Simulation summary

formula	space group	system	functional	result	lab value
cubic Li2CuP	F-43m, no. 216	-	DFT-HSE06	calculated energy band gap 1.81 eV	-
tetragonal Mn5B2As	I4/mcm, no. 140	-	DFT-r2SCAN	bulk modulus K 124 GPa	-
rhombohedral CdGa35Al3N39	R3, no. 146	-	DFT-r2SCAN	atomic volume 11.4 Å^3/atom	-
RhBi3	Pnma	(103) surface	r²SCAN+rVV10	surface formation energy 0.49 J/m^2	-
monoclinic HgBe7Te8	Cm, no. 8	-	r²SCAN+rVV10	magnetic moment per atom 0.00 μB per atom	-
triclinic Cd2Be3Se4S	P1, no. 1	-	DFT-HSE06	calculated energy band gap 3.25 eV	-
tetragonal Hf8Ge3Si5O32	P-4, no. 81	-	DFT-r2SCAN	atomic volume 9.9 Å^3/atom	-
SrGeN2	I-42d	-	DFT-PBEsol	magnetic moment per atom 0.00 μB per atom	-
orthorhombic OsAsP	Pmn21, no. 31	-	r²SCANh	magnetic moment per atom 0.00 μB per atom	-
orthorhombic Ti3Pt7Cu4	Cmmm, no. 65	-	DFT-r2SCAN	calculated density 14.83 g/cm^3; E_compound − E_competing phases 94 meV per atom; cohesive energy per atom 5.60 eV per atom; DOS at the Fermi level 0.32 per eV per atom	-
tetragonal BaPa2P4	I-42d, no. 122	-	DFT-PBEsol	bulk modulus K 95 GPa	-
triclinic Zr10ON10	P1, no. 1	-	DFT-r2SCAN	crystal elongation from the Wulff construction 1.03; equilibrium crystal shape (ECS) flatness 1.04; Wulff area fraction of the main facet family 31 %; area-averaged γ of the equilibrium crystal shape (ECS) 1.54 J/m^2; nanoparticle formation energy (size 5 nm) -1.829 eV per atom; sphericity of the equilibrium crystal shape 0.84	-
NiFeHf3Mo17S39	P1	-	DFT-r2SCAN	calculated density 5.10 g/cm^3; cohesive energy per atom 4.89 eV per atom; DOS at the Fermi level 0.122 per eV per atom	-
LiTlBa2Mg4W2O8(PO4)4	R3	-	DFT-r2SCAN	bulk modulus K 59 GPa	-
trigonal ZnHfN2	P3m1, no. 156	(01-11) facet	DFT-r2SCAN	surface formation energy 1.49 J/m^2	-
K2Zr6C3O6	P-31m	-	DFT-r2SCAN	calculated density 5.02 g/cm^3; E_compound − E_competing phases 41 meV per atom; cohesive energy per atom 6.77 eV per atom; DOS at the Fermi level 0.16 per eV per atom	-
Zr4Nb4Si8Sb4Se3S	P4mm	start: r²SCAN	G0W0 from r²SCAN	G0W0 quasiparticle weight at the Fermi level (r2SCAN starting point) 0.72; G0W0/r2SCAN relative band narrowing at EF -1 %; occupied bandwidth from G₀W₀ on top of r²SCAN 15.20 eV	-
monoclinic Mg2As2O7	C2/c, no. 15	-	DFT-r2SCAN	calculated minimum vertical gap between the valence and conduction bands 4.19 eV	-
MgAu2SnO4	C2/c	-	DFT-HSE06	calculated energy band gap 1.39 eV	-
cubic LiPt2Be	Fm-3m, no. 225	(100) facet	DFT-PBEsol	surface formation energy 1.94 J/m^2	-
tetragonal Cu2MoO4	P4/nbm, no. 125	-	r²SCAN+U	atomic volume 13.4 Å^3/atom	-
tetragonal La2WO6	I41/acd, no. 142	-	DFT-r2SCAN	bulk modulus K 105 GPa	-
rhombohedral ScZr3C2NHF	R3m, no. 160	-	DFT-r2SCAN	magnetic moment per atom 0.00 μB per atom	-
orthorhombic GaAl3N4	Cmcm, no. 63	-	a search for surface states (r²SCAN)	calculated energy range of the band gap covered by surface states 0.51 eV; calculated in-gap extent of occupied surface states above the bulk VBM 0.28 eV; calculated extent of unoccupied surface states into the band gap 0.23 eV	-
hexagonal Sc3HfN	P63/mmc, no. 194	-	DFT-r2SCAN	site magnetic moment (max.) 0.38 μB; magnetic polarization J 0.00 T; abs(P(EF)) 0.00 %; lowest energy among non-FM spin configurations, referenced to FM -8 meV per magnetic atom	-
tetragonal Ca7Ta16TeO48	I4/mmm, no. 139	-	r²SCANh	calculated band gap in the presence of spin-orbit coupling 1.77 eV; calculated density 7.24 g/cm^3; E_compound − E_competing phases 101 meV per atom	-
monoclinic Cu2(HCO3)(NO3)3	P21, no. 4	(100) facet	r²SCAN+U+rVV10	ionisation energy 7.81 eV	-
Ca5V3O13	P63/m	-	DFT-HSE06	calculated minimum vertical gap between the valence and conduction bands 3.50 eV; calculated density 3.16 g/cm^3; E_compound − E_competing phases 4 meV per atom	-
3R-CuGaO2	-	V_O^0	DFT-r2SCAN	total magnetic moment difference (cell with one vacancy minus perfect cell) 0.00 μB	-
orthorhombic Nb8W5Ir3	Pmmm, no. 47	-	DFT-r2SCAN	bulk modulus K 258 GPa	-
jeppeite (K2Ti6O13)	C2/m	-	DFT-r2SCAN	rigidity modulus 60 GPa; modulus of elasticity 155 GPa	Young's modulus 274.4 GPa (single crystal, whisker, along its axis)
GaAlP12N22	Pm	-	DD-r²SCANH with spin-orbit coupling	calculated energy band gap 4.14 eV	-